DFT results

crystal & symmetry & system & functional & remark & result & observed \\
\hline
SbAs$_{3}$O$_{6}$ & P2$_{1}$3 & temperature: 300 & Boltzmann equation in r2SCAN & relaxed again to a volume 15% smaller than its try's & mean lattice thermal conductivity in r2SCAN at 300 K 0.38 W/(m K); lattice thermal conductivity in its worst direction at 300 K by the Boltzmann equation in r2SCAN 0.38 W/(m K); ratio of the best direction's lattice thermal conductivity to the worst's at 300 K by the Boltzmann equation in r2SCAN 1.00; mean width of the phonons, as a share of their frequency, at 300 K by the Boltzmann equation in r2SCAN 6.36 %; share of the lattice thermal conductivity that is tunnelling between modes at 300 K by the Boltzmann equation in r2SCAN 67.95 % & - \\
ordered Mg$_{0.5}$Zn$_{0.5}$S & P$\bar{4}$m2 & temperature: 300 & Boltzmann equation in r2SCAN & - & mean lattice thermal conductivity in r2SCAN at 300 K 17.6 W/(m K); lattice thermal conductivity in its worst direction at 300 K by the Boltzmann equation in r2SCAN 15.11 W/(m K); ratio of the best direction's lattice thermal conductivity to the worst's at 300 K by the Boltzmann equation in r2SCAN 1.25; mean width of the phonons, as a share of their frequency, at 300 K by the Boltzmann equation in r2SCAN 0.96 %; share of the lattice thermal conductivity that is tunnelling between modes at 300 K by the Boltzmann equation in r2SCAN 0.52 % & - \\
Ac2Hf2O5S2 & I4/mmm & temperature: 300 & Boltzmann equation in r2SCAN & - & mean lattice thermal conductivity in r2SCAN at 300 K 10.1 W/(m K); lattice thermal conductivity in its worst direction at 300 K by the Boltzmann equation in r2SCAN 5.69 W/(m K); ratio of the best direction's lattice thermal conductivity to the worst's at 300 K by the Boltzmann equation in r2SCAN 2.15; mean width of the phonons, as a share of their frequency, at 300 K by the Boltzmann equation in r2SCAN 1.52 %; share of the lattice thermal conductivity that is tunnelling between modes at 300 K by the Boltzmann equation in r2SCAN 2.23 % & - \\
B$_{2}$O$_{3}$ (boron oxide) & Cc & temperature: 300 & Boltzmann equation in r2SCAN & - & mean lattice thermal conductivity in r2SCAN at 300 K 92.1 W/(m K); lattice thermal conductivity in its worst direction at 300 K by the Boltzmann equation in r2SCAN 78.56 W/(m K); ratio of the best direction's lattice thermal conductivity to the worst's at 300 K by the Boltzmann equation in r2SCAN 1.40; mean width of the phonons, as a share of their frequency, at 300 K by the Boltzmann equation in r2SCAN 0.39 %; share of the lattice thermal conductivity that is tunnelling between modes at 300 K by the Boltzmann equation in r2SCAN 0.25 % & B2O3 (amorphous): thermal conductivity 0.58 W/(m K) (300 K) \\
HfPt$_{2}$O$_{6}$ & P$\bar{3}$1m & temperature: 300 & Boltzmann equation in r2SCAN & - & mean lattice thermal conductivity in r2SCAN at 300 K 31.2 W/(m K); lattice thermal conductivity in its worst direction at 300 K by the Boltzmann equation in r2SCAN 23.16 W/(m K); ratio of the best direction's lattice thermal conductivity to the worst's at 300 K by the Boltzmann equation in r2SCAN 1.52; mean width of the phonons, as a share of their frequency, at 300 K by the Boltzmann equation in r2SCAN 0.60 %; share of the lattice thermal conductivity that is tunnelling between modes at 300 K by the Boltzmann equation in r2SCAN 1.00 % & - \\
zinc-blende gallium nitride & F$\bar{4}$3m & temperature: 300 & Boltzmann equation in r2SCAN & - & mean lattice thermal conductivity in r2SCAN at 300 K 224.0 W/(m K); lattice thermal conductivity in its worst direction at 300 K by the Boltzmann equation in r2SCAN 224.03 W/(m K); ratio of the best direction's lattice thermal conductivity to the worst's at 300 K by the Boltzmann equation in r2SCAN 1.00; mean width of the phonons, as a share of their frequency, at 300 K by the Boltzmann equation in r2SCAN 0.20 %; share of the lattice thermal conductivity that is tunnelling between modes at 300 K by the Boltzmann equation in r2SCAN 1.00 % & GaN (wurtzite, P63mc): thermal conductivity 2.25 W/(cm K) (300 K) \\
AlGe2Si2As & Imm2 & temperature: 300 & Boltzmann equation in r2SCAN & - & mean lattice thermal conductivity in r2SCAN at 300 K 69.0 W/(m K); lattice thermal conductivity in its worst direction at 300 K by the Boltzmann equation in r2SCAN 52.64 W/(m K); ratio of the best direction's lattice thermal conductivity to the worst's at 300 K by the Boltzmann equation in r2SCAN 1.59; mean width of the phonons, as a share of their frequency, at 300 K by the Boltzmann equation in r2SCAN 0.21 %; share of the lattice thermal conductivity that is tunnelling between modes at 300 K by the Boltzmann equation in r2SCAN 0.99 % & - \\
PdPt2S3 & Pmmm & temperature: 300 & Boltzmann equation in r2SCAN & - & mean lattice thermal conductivity in r2SCAN at 300 K 44.8 W/(m K); lattice thermal conductivity in its worst direction at 300 K by the Boltzmann equation in r2SCAN 29.48 W/(m K); ratio of the best direction's lattice thermal conductivity to the worst's at 300 K by the Boltzmann equation in r2SCAN 2.03; mean width of the phonons, as a share of their frequency, at 300 K by the Boltzmann equation in r2SCAN 0.30 %; share of the lattice thermal conductivity that is tunnelling between modes at 300 K by the Boltzmann equation in r2SCAN 1.00 % & - \\
NbCuCs$_{2}$Te$_{4}$ & Fddd & temperature: 300 & Boltzmann equation in r2SCAN & - & mean lattice thermal conductivity in r2SCAN at 300 K 0.41 W/(m K); lattice thermal conductivity in its worst direction at 300 K by the Boltzmann equation in r2SCAN 0.17 W/(m K); ratio of the best direction's lattice thermal conductivity to the worst's at 300 K by the Boltzmann equation in r2SCAN 4.41; mean width of the phonons, as a share of their frequency, at 300 K by the Boltzmann equation in r2SCAN 6.24 %; share of the lattice thermal conductivity that is tunnelling between modes at 300 K by the Boltzmann equation in r2SCAN 22.76 % & - \\
chalcopyrite zinc silicon arsenide & - & temperature: 300 & Boltzmann equation in r2SCAN & - & mean lattice thermal conductivity in r2SCAN at 300 K 22.0 W/(m K); lattice thermal conductivity in its worst direction at 300 K by the Boltzmann equation in r2SCAN 20.97 W/(m K); ratio of the best direction's lattice thermal conductivity to the worst's at 300 K by the Boltzmann equation in r2SCAN 1.08; mean width of the phonons, as a share of their frequency, at 300 K by the Boltzmann equation in r2SCAN 0.46 %; share of the lattice thermal conductivity that is tunnelling between modes at 300 K by the Boltzmann equation in r2SCAN 0.72 % & thermal conductivity 0.14 W/(cm K), or 14 W/(m K) (300 K) \\
PdAs$_{2}$ (palladium diarsenide) & C2/c & temperature: 300 & Boltzmann equation in r2SCAN & - & mean lattice thermal conductivity in r2SCAN at 300 K 21.6 W/(m K); lattice thermal conductivity in its worst direction at 300 K by the Boltzmann equation in r2SCAN 11.24 W/(m K); ratio of the best direction's lattice thermal conductivity to the worst's at 300 K by the Boltzmann equation in r2SCAN 2.54; mean width of the phonons, as a share of their frequency, at 300 K by the Boltzmann equation in r2SCAN 0.40 %; share of the lattice thermal conductivity that is tunnelling between modes at 300 K by the Boltzmann equation in r2SCAN 0.00 % & - \\
B$_{2}$O$_{4}$Zn & I$\bar{4}$ & temperature: 300 & Boltzmann equation in r2SCAN & - & mean lattice thermal conductivity in r2SCAN at 300 K 28.5 W/(m K); lattice thermal conductivity in its worst direction at 300 K by the Boltzmann equation in r2SCAN 28.28 W/(m K); ratio of the best direction's lattice thermal conductivity to the worst's at 300 K by the Boltzmann equation in r2SCAN 1.02; mean width of the phonons, as a share of their frequency, at 300 K by the Boltzmann equation in r2SCAN 0.98 %; share of the lattice thermal conductivity that is tunnelling between modes at 300 K by the Boltzmann equation in r2SCAN 0.77 % & - \\
MgS & F-43m & temperature: 300 & Boltzmann equation in r2SCAN & - & mean lattice thermal conductivity in r2SCAN at 300 K 43.3 W/(m K); lattice thermal conductivity in its worst direction at 300 K by the Boltzmann equation in r2SCAN 43.33 W/(m K); ratio of the best direction's lattice thermal conductivity to the worst's at 300 K by the Boltzmann equation in r2SCAN 1.00; mean width of the phonons, as a share of their frequency, at 300 K by the Boltzmann equation in r2SCAN 0.63 %; share of the lattice thermal conductivity that is tunnelling between modes at 300 K by the Boltzmann equation in r2SCAN 0.41 % & - \\
Cs3K3Pd2PtC6 & Cm & temperature: 300 & Boltzmann equation in r2SCAN & - & mean lattice thermal conductivity in r2SCAN at 300 K 2.1 W/(m K); lattice thermal conductivity in its worst direction at 300 K by the Boltzmann equation in r2SCAN 0.71 W/(m K); ratio of the best direction's lattice thermal conductivity to the worst's at 300 K by the Boltzmann equation in r2SCAN 6.84; mean width of the phonons, as a share of their frequency, at 300 K by the Boltzmann equation in r2SCAN 4.18 %; share of the lattice thermal conductivity that is tunnelling between modes at 300 K by the Boltzmann equation in r2SCAN 16.11 % & - \\
K6Mg3As4S16 & I-43d & temperature: 300 & Boltzmann equation in r2SCAN & - & mean lattice thermal conductivity in r2SCAN at 300 K 0.89 W/(m K); lattice thermal conductivity in its worst direction at 300 K by the Boltzmann equation in r2SCAN 0.89 W/(m K); ratio of the best direction's lattice thermal conductivity to the worst's at 300 K by the Boltzmann equation in r2SCAN 1.00; mean width of the phonons, as a share of their frequency, at 300 K by the Boltzmann equation in r2SCAN 3.56 %; share of the lattice thermal conductivity that is tunnelling between modes at 300 K by the Boltzmann equation in r2SCAN 31.43 % & - \\
YSbO$_{4}$ & P2/c & temperature: 300 & Boltzmann equation in r2SCAN & - & mean lattice thermal conductivity in r2SCAN at 300 K 7.4 W/(m K); lattice thermal conductivity in its worst direction at 300 K by the Boltzmann equation in r2SCAN 5.63 W/(m K); ratio of the best direction's lattice thermal conductivity to the worst's at 300 K by the Boltzmann equation in r2SCAN 1.53; mean width of the phonons, as a share of their frequency, at 300 K by the Boltzmann equation in r2SCAN 1.50 %; share of the lattice thermal conductivity that is tunnelling between modes at 300 K by the Boltzmann equation in r2SCAN 4.31 % & - \\
CsMg3GeBi & P4/nmm & temperature: 300 & Boltzmann equation in r2SCAN & - & mean lattice thermal conductivity in r2SCAN at 300 K 2.42 W/(m K); lattice thermal conductivity in its worst direction at 300 K by the Boltzmann equation in r2SCAN 0.72 W/(m K); ratio of the best direction's lattice thermal conductivity to the worst's at 300 K by the Boltzmann equation in r2SCAN 4.54; mean width of the phonons, as a share of their frequency, at 300 K by the Boltzmann equation in r2SCAN 1.57 %; share of the lattice thermal conductivity that is tunnelling between modes at 300 K by the Boltzmann equation in r2SCAN 4.65 % & - \\
Cs5KTi2O7 & P21 & temperature: 300 & Boltzmann equation in r2SCAN & - & mean lattice thermal conductivity in r2SCAN at 300 K 0.47 W/(m K); lattice thermal conductivity in its worst direction at 300 K by the Boltzmann equation in r2SCAN 0.44 W/(m K); ratio of the best direction's lattice thermal conductivity to the worst's at 300 K by the Boltzmann equation in r2SCAN 1.11; mean width of the phonons, as a share of their frequency, at 300 K by the Boltzmann equation in r2SCAN 7.93 %; share of the lattice thermal conductivity that is tunnelling between modes at 300 K by the Boltzmann equation in r2SCAN 54.27 % & - \\
BeScAlTiO6 & P212121 & temperature: 300 & Boltzmann equation in r2SCAN & - & mean lattice thermal conductivity in r2SCAN at 300 K 9.1 W/(m K); lattice thermal conductivity in its worst direction at 300 K by the Boltzmann equation in r2SCAN 8.33 W/(m K); ratio of the best direction's lattice thermal conductivity to the worst's at 300 K by the Boltzmann equation in r2SCAN 1.15; mean width of the phonons, as a share of their frequency, at 300 K by the Boltzmann equation in r2SCAN 1.37 %; share of the lattice thermal conductivity that is tunnelling between modes at 300 K by the Boltzmann equation in r2SCAN 8.89 % & - \\
Al$_{2}$ZnGeAs$_{4}$ & I$\bar{4}$2m & temperature: 300 & Boltzmann equation in r2SCAN & - & mean lattice thermal conductivity in r2SCAN at 300 K 29.3 W/(m K); lattice thermal conductivity in its worst direction at 300 K by the Boltzmann equation in r2SCAN 28.85 W/(m K); ratio of the best direction's lattice thermal conductivity to the worst's at 300 K by the Boltzmann equation in r2SCAN 1.02; mean width of the phonons, as a share of their frequency, at 300 K by the Boltzmann equation in r2SCAN 0.43 %; share of the lattice thermal conductivity that is tunnelling between modes at 300 K by the Boltzmann equation in r2SCAN 0.31 % & - \\
CoTaSi & F$\bar{4}$3m & temperature: 300 & Boltzmann equation in r2SCAN & - & mean lattice thermal conductivity in r2SCAN at 300 K 33.3 W/(m K); lattice thermal conductivity in its worst direction at 300 K by the Boltzmann equation in r2SCAN 33.31 W/(m K); ratio of the best direction's lattice thermal conductivity to the worst's at 300 K by the Boltzmann equation in r2SCAN 1.00; mean width of the phonons, as a share of their frequency, at 300 K by the Boltzmann equation in r2SCAN 0.37 %; share of the lattice thermal conductivity that is tunnelling between modes at 300 K by the Boltzmann equation in r2SCAN 0.14 % & - \\
SnHfO$_{4}$ & Cmmm & temperature: 300 & Boltzmann equation in r2SCAN & - & mean lattice thermal conductivity in r2SCAN at 300 K 32.9 W/(m K); lattice thermal conductivity in its worst direction at 300 K by the Boltzmann equation in r2SCAN 24.83 W/(m K); ratio of the best direction's lattice thermal conductivity to the worst's at 300 K by the Boltzmann equation in r2SCAN 1.88; mean width of the phonons, as a share of their frequency, at 300 K by the Boltzmann equation in r2SCAN 1.04 %; share of the lattice thermal conductivity that is tunnelling between modes at 300 K by the Boltzmann equation in r2SCAN 1.03 % & - \\
NaLuF$_{4}$ (sodium lutetium fluoride) & P3 & temperature: 300 & Boltzmann equation in r2SCAN & - & mean lattice thermal conductivity in r2SCAN at 300 K 2.34 W/(m K); lattice thermal conductivity in its worst direction at 300 K by the Boltzmann equation in r2SCAN 2.20 W/(m K); ratio of the best direction's lattice thermal conductivity to the worst's at 300 K by the Boltzmann equation in r2SCAN 1.19; mean width of the phonons, as a share of their frequency, in r2SCAN at 300 K 3.9 %; share of the lattice thermal conductivity that is tunnelling between modes at 300 K by the Boltzmann equation in r2SCAN 21.00 % & - \\
Ba$_{3}$(PO$_{4}$)$_{2}$ (barium phosphate) & R$\bar{3}$m & temperature: 300 & Boltzmann equation in r2SCAN & - & mean lattice thermal conductivity in r2SCAN at 300 K 1.86 W/(m K); lattice thermal conductivity in its worst direction at 300 K by the Boltzmann equation in r2SCAN 1.72 W/(m K); ratio of the best direction's lattice thermal conductivity to the worst's at 300 K by the Boltzmann equation in r2SCAN 1.25; mean width of the phonons, as a share of their frequency, at 300 K by the Boltzmann equation in r2SCAN 2.90 %; share of the lattice thermal conductivity that is tunnelling between modes at 300 K by the Boltzmann equation in r2SCAN 12.00 % & - \\